DFT results

magnesium oxide (Fm-3m), Ti_{Mg}–V_{Mg}, charge -1, spin 1/2, about Cs symmetry, nucleus: O with 1 Ti at 2.10 Å and 5 Mg at 2.11 to 2.12 Å, 2.1 Å from the atom with the most spin, mean of 2 alike by DD-PBE0 on HSE06 geometries -> ¹⁷O isotropic hyperfine coupling constant 0.41 MHz, A_dip(¹⁷O) (A∥ = A_iso + 2A_dip) -3.72 MHz, ¹⁷O quadrupole coupling constant 0.78 MHz, Voronoi atomic spin population ρ 0.026 electrons
IGZO (P2/m), point defect V_{O}, Ga and Zn ordered in rows, charge +1, spin 1/2, on the O site with 3 In and 1 Zn at a mean 2.12 Å, about Cs symmetry, nucleus: O with 1 Zn at 2.03 Å and 3 In at 2.13 to 2.19 Å, 3.94 Å from the atom with the most spin by HSE (remark: this charge is never the stable one) -> ¹⁷O isotropic hyperfine coupling constant -70.7 MHz, A_dip(¹⁷O) (A∥ = A_iso + 2A_dip) -10.1 MHz, ¹⁷O quadrupole coupling constant 1.53 MHz, EFG asymmetry parameter η 0.15, Voronoi atomic spin population ρ 0.068 electrons, s contribution to the site's PAW-sphere spin magnetisation 0.008 electrons